- Na₄EuGe₂S₆ (#5): r2SCAN me* (7° from [100]) 0.65 mₑ, electron effective mass along b 0.66 mₑ, electron effective mass at 7° from c* 2.2 mₑ
- BaSr₂Al₂P₄ (#12): r2SCAN+rVV10 electron effective mass along b 0.17 mₑ, me* at 13° from c 0.99 mₑ, electron eff. mass (13° off the (100) normal) 1.4 mₑ
- CsCaAlF₆ (#74): r2SCAN electron mass parallel to the a-axis 0.51 mₑ, electron effective mass along b 0.53 mₑ, electron effective mass along c 0.53 mₑ
- MgInF₃ (#12): r2SCAN+rVV10 electron effective mass along b 0.30 mₑ, effective electron mass along a* 1.9 mₑ, electron effective mass along c 3.8 mₑ
- RbIrHCl₆ (#6): r2SCAN+rVV10 electron effective mass along [101] 3.0 mₑ, electron effective mass along b 3.2 mₑ, electron effective mass along [101̄] 34 mₑ
- C₁₂H₈Br₂GeN₂ (#15): r2SCAN+rVV10 me* at 5° from c 1.6 mₑ, electron eff. mass (5° off the (100) normal) 4.5 mₑ, electron effective mass along b 42 mₑ
- K₄Nb₂S₁₁ (#29): r2SCAN+rVV10 electron effective mass along c 1.2 mₑ, electron effective mass along b 3.6 mₑ, electron mass parallel to the a-axis 9.2 mₑ
- KLiPbCl₆ (#149): r2SCAN+rVV10 ab-plane effective electron mass 1.2 mₑ, electron effective mass along c 1.1 mₑ
- LiRhS₂ (#164): r2SCAN ab-plane effective electron mass 0.55 mₑ, electron effective mass along c 0.88 mₑ
- SrAgSbTe3 (P21/m): r2SCAN+rVV10 electron effective mass along b 0.12 mₑ, me* (5° from [100]) 0.34 mₑ, electron effective mass at 5° from c* 4.3 mₑ
- TlBa₂YF₈ (#119): r2SCAN ab-plane effective electron mass 0.95 mₑ
- Cs₂LiCoO₄ (#70): r2SCAN+U electron effective mass along b 12 mₑ, electron mass parallel to the a-axis 14 mₑ